Q: What does r²SCAN give for Ca$_{3}$Zn$_{4}$Zr (space group P4/mmm, #123)?
A: The absorptive part of the interband relative permittivity at 0.5 eV is 50, the absorptive part of the interband relative permittivity at 0.75 eV is 46, the absorptive part of the interband relative permittivity at 1 eV is 36, the absorptive part of the interband relative permittivity at 1.25 eV is 23, the absorptive part of the interband relative permittivity at 1.5 eV is 14 and the absorptive part of the interband relative permittivity at 2 eV is 9.8.

Task: estimate the r²SCAN result for NP$_{3}$Se$_{4}$Y$_{8}$ (space group R$\bar{3}$m, #166).
Answer: absorptive part of the interband relative permittivity at 0.5 eV 30, absorptive part of the interband relative permittivity at 0.75 eV 11, absorptive part of the interband relative permittivity at 1 eV 7.2, absorptive part of the interband relative permittivity at 1.25 eV 5.5, absorptive part of the interband relative permittivity at 1.5 eV 3.3 and absorptive part of the interband relative permittivity at 2 eV 2.8

Task: estimate the r²SCAN result for CuGa$_{2}$ (space group I4/mcm, #140).
Answer: absorptive part of the interband relative permittivity at 3 eV 11 and absorptive part of the interband relative permittivity at 5 eV 4.7

Task: estimate the r²SCAN result for Ag$_{3}$In$_{3}$Sr (space group Pmmn, #59).
Answer: absorptive part of the interband relative permittivity at 3 eV 9.1 and absorptive part of the interband relative permittivity at 5 eV 3.5

Task: estimate the r²SCAN result for ordered LaPd$_{2}$As$_{1.5}$P$_{0.5}$ (space group P$\bar{4}$m2, #115).
Answer: absorptive part of the interband relative permittivity at 0.5 eV 55, absorptive part of the interband relative permittivity at 0.75 eV 44, absorptive part of the interband relative permittivity at 1 eV 38, absorptive part of the interband relative permittivity at 1.25 eV 18, absorptive part of the interband relative permittivity at 1.5 eV 13 and absorptive part of the interband relative permittivity at 2 eV 12

Q: What does r²SCAN give for Ba2CuIn7 (space group P-4m2)?
A: The absorptive part of the interband relative permittivity at 3 eV is 13 and the absorptive part of the interband relative permittivity at 5 eV is 4.5.

Q: What does r²SCAN give for Ti2Pt2Au (space group P4/mbm)?
A: The absorptive part of the interband relative permittivity at 3 eV is 14 and the absorptive part of the interband relative permittivity at 5 eV is 16.

Task: estimate the r²SCAN result for CaP$_{3}$Ru$_{4}$ (space group P4/mmm, #123).
Answer: absorptive part of the interband relative permittivity at 0.5 eV 75, absorptive part of the interband relative permittivity at 0.75 eV 47, absorptive part of the interband relative permittivity at 1 eV 28, absorptive part of the interband relative permittivity at 1.25 eV 19, absorptive part of the interband relative permittivity at 1.5 eV 16 and absorptive part of the interband relative permittivity at 2 eV 10

Q: What does r²SCAN give for La4PtAg2In (space group R-3m)?
A: The absorptive part of the interband relative permittivity at 0.5 eV is 51, the absorptive part of the interband relative permittivity at 0.75 eV is 41, the absorptive part of the interband relative permittivity at 1 eV is 38, the absorptive part of the interband relative permittivity at 1.25 eV is 26, the absorptive part of the interband relative permittivity at 1.5 eV is 18 and the absorptive part of the interband relative permittivity at 2 eV is 17.

Task: estimate the r²SCAN result for Ca$_{6}$Pd$_{5}$Pt (space group Cmmm, #65).
Answer: absorptive part of the interband relative permittivity at 0.5 eV 43, absorptive part of the interband relative permittivity at 0.75 eV 45, absorptive part of the interband relative permittivity at 1 eV 62, absorptive part of the interband relative permittivity at 1.25 eV 34, absorptive part of the interband relative permittivity at 1.5 eV 18 and absorptive part of the interband relative permittivity at 2 eV 8.2

Task: estimate the r²SCAN result for Hf$_{2}$Pt (space group I4/mmm, #139).
Answer: absorptive part of the interband relative permittivity at 0.5 eV 33, absorptive part of the interband relative permittivity at 0.75 eV 30, absorptive part of the interband relative permittivity at 1 eV 24, absorptive part of the interband relative permittivity at 1.25 eV 26, absorptive part of the interband relative permittivity at 1.5 eV 25 and absorptive part of the interband relative permittivity at 2 eV 26

Q: What does r²SCAN give for Pt7Ag5 (space group Pmm2)?
A: The absorptive part of the interband relative permittivity at 3 eV is 10 and the absorptive part of the interband relative permittivity at 5 eV is 4.8.

Task: estimate the r²SCAN result for Mo$_{2}$NiP$_{4}$Ti (space group P$\bar{3}$m1, #164).
Answer: absorptive part of the interband relative permittivity at 3 eV 16 and absorptive part of the interband relative permittivity at 5 eV 12

Q: What does r²SCAN give for Ir$_{3}$La$_{3}$Si$_{7}$ (space group Amm2, #38)?
A: The absorptive part of the interband relative permittivity at 3 eV is 13 and the absorptive part of the interband relative permittivity at 5 eV is 9.5.

Q: What does r²SCAN give for Co$_{2}$Ga$_{3}$Rh (space group P4/mmm, #123)?
A: The absorptive part of the interband relative permittivity at 3 eV is 12 and the absorptive part of the interband relative permittivity at 5 eV is 7.5.

Q: What does r²SCAN give for AgBaZn$_{2}$ (space group Cmcm, #63)?
A: The absorptive part of the interband relative permittivity at 0.5 eV is 68, the absorptive part of the interband relative permittivity at 0.75 eV is 41, the absorptive part of the interband relative permittivity at 1 eV is 33, the absorptive part of the interband relative permittivity at 1.25 eV is 26, the absorptive part of the interband relative permittivity at 1.5 eV is 19 and the absorptive part of the interband relative permittivity at 2 eV is 13.